Calculated properties

At the r2SCAN+U level, BaLaMoTcO6 (Pc) shows a theoretical Kane parameter E_p for the transition across the lowest direct bandgap of 0.01 eV, a theoretical optical absorption edge minus bandgap of 0.26 eV, a Δn at 589 nm of 0.113 and a refractive index at 589 nm of 3.65.

At the r2SCAN level, LiAgMgGeTe4 (I-4, tetragonal) (gap: HSE06, wavelength: 248, thickness: 500) shows a theoretical Kane parameter E_p for the transition across the lowest direct bandgap of 1.83 eV.

According to r2SCAN+rVV10, NaSi2N3 (Cmc21, orthorhombic) (gap: HSE06, wavelength: 589, thickness: 500) has a theoretical Kane parameter E_p for the transition across the lowest direct bandgap of 0.09 eV.

According to r2SCAN, Y4Si3H4Br4F10 (P-1, triclinic) has a theoretical Kane parameter E_p for the transition across the lowest direct bandgap of 4.30 eV.

According to r2SCAN, AlSbO4 (I41md) has a theoretical Kane parameter E_p for the transition across the lowest direct bandgap of 0.00 eV.

According to r2SCAN, Hf7ZrO16 (P1, triclinic) has a theoretical Kane parameter E_p for the transition across the lowest direct bandgap of 0.00 eV.

According to r2SCAN+rVV10, In6Ga4Te25 (C2/m, monoclinic) has a theoretical Kane parameter E_p for the transition across the lowest direct bandgap of 0.00 eV.

At the r2SCAN+rVV10 level, Cd2AsI (P3m1) shows a theoretical Kane parameter E_p for the transition across the lowest direct bandgap of 2.70 eV.

At the r2SCAN+U+rVV10 level, CaCuO2 (P4/mmm) shows a theoretical Kane parameter E_p for the transition across the lowest direct bandgap of 0.00 eV and a theoretical optical absorption edge minus bandgap of 0.97 eV.

According to r2SCAN+rVV10, Li2Sr4Ca7Si4S14 (P-3m1) has a theoretical Kane parameter E_p for the transition across the lowest direct bandgap of 1.59 eV.

At the r2SCAN level, Rb3MgTiBr9 (P6322, hexagonal) shows a theoretical Kane parameter E_p for the transition across the lowest direct bandgap of 0.00 eV.

At the r2SCAN+rVV10 level, K5Se3 (I4/m, tetragonal) shows a theoretical Kane parameter E_p for the transition across the lowest direct bandgap of 0.00 eV.

According to r2SCAN, Mg6NbO8 (Cmmm) has a theoretical Kane parameter E_p for the transition across the lowest direct bandgap of 0.00 eV.

At the r2SCAN+rVV10 level, Lu2CdS4 (Fd-3m, cubic) (gap: HSE06, wavelength: 400, thickness: 500) shows a theoretical Kane parameter E_p for the transition across the lowest direct bandgap of 1.26 eV.

At the r2SCAN level, AlAs3Te6 (Cm, monoclinic) (gap: HSE06, wavelength: 2000, thickness: 500) shows a theoretical Kane parameter E_p for the transition across the lowest direct bandgap of 2.14 eV.

According to r2SCAN, α-BiNbO4 (gap: HSE06, wavelength: 365, thickness: 500) has a theoretical Kane parameter E_p for the transition across the lowest direct bandgap of 0.04 eV.

According to r2SCAN, Cu2ZnSiTe3S (Cm, monoclinic) has a theoretical Kane parameter E_p for the transition across the lowest direct bandgap of 1.06 eV.

According to r2SCAN, Cs11BaYZr5As12 (P1, triclinic) has a theoretical Kane parameter E_p for the transition across the lowest direct bandgap of 0.04 eV.

At the r2SCAN+rVV10 level, SrSn2S3 (Imm2, orthorhombic) shows a theoretical Kane parameter E_p for the transition across the lowest direct bandgap of 1.94 eV.

At the r2SCAN+U level, Sr2CuTaO6 (C2/m) shows a theoretical Kane parameter E_p for the transition across the lowest direct bandgap of 0.00 eV, a theoretical optical absorption edge minus bandgap of 0.13 eV, a Δn at 589 nm of 0.345 and a refractive index at 589 nm of 1.72.

According to r2SCAN+U, YCu2O4 (C2/c) has a theoretical Kane parameter E_p for the transition across the lowest direct bandgap of 0.08 eV, a theoretical optical absorption edge minus bandgap of 0.07 eV, a Δn at 589 nm of 1.155 and a refractive index at 589 nm of 3.18.

According to r2SCAN+U, TiVO3 (C2/m) has a theoretical Kane parameter E_p for the transition across the lowest direct bandgap of 0.11 eV, a theoretical optical absorption edge minus bandgap of 0.03 eV, a Δn at 589 nm of 1.412 and a refractive index at 589 nm of 1.78.

At the r2SCAN level, 4H-GaN (P63mc, hexagonal) shows a theoretical Kane parameter E_p for the transition across the lowest direct bandgap of 11.34 eV.

According to r2SCAN, Pb4Lu2O7 (P-42m) has a theoretical Kane parameter E_p for the transition across the lowest direct bandgap of 0.22 eV.

At the r2SCAN+rVV10 level, KSbP2S6 (P21, monoclinic) shows a theoretical Kane parameter E_p for the transition across the lowest direct bandgap of 0.00 eV.

At the r2SCAN level, Cu2CdGeO4 (P2/m, monoclinic) shows a theoretical Kane parameter E_p for the transition across the lowest direct bandgap of 0.00 eV.

At the r2SCAN+rVV10 level, Tl4BaSe7 (Pmn21, orthorhombic) shows a theoretical Kane parameter E_p for the transition across the lowest direct bandgap of 1.61 eV.

At the r2SCAN+U level, orthorhombic SrCuO2 shows a theoretical Kane parameter E_p for the transition across the lowest direct bandgap of 0.00 eV, a theoretical optical absorption edge minus bandgap of 0.06 eV, a Δn at 589 nm of 1.247 and a refractive index at 589 nm of 2.68.

According to r2SCAN+rVV10, Tl4BaTe7 (C2, monoclinic) has a theoretical Kane parameter E_p for the transition across the lowest direct bandgap of 0.16 eV.

According to r2SCAN+rVV10, In2Te3Se2 (Cm, monoclinic) has a theoretical Kane parameter E_p for the transition across the lowest direct bandgap of 1.88 eV.

At the r2SCAN+U level, WMo2O6 (Pbcn) shows a theoretical Kane parameter E_p for the transition across the lowest direct bandgap of 0.06 eV, a theoretical optical absorption edge minus bandgap of 0.14 eV, a Δn at 589 nm of 0.115 and a refractive index at 589 nm of 3.31.

According to r2SCAN, α-Si3N4 (gap: HSE06, wavelength: 589, thickness: 500) has a theoretical Kane parameter E_p for the transition across the lowest direct bandgap of 0.03 eV.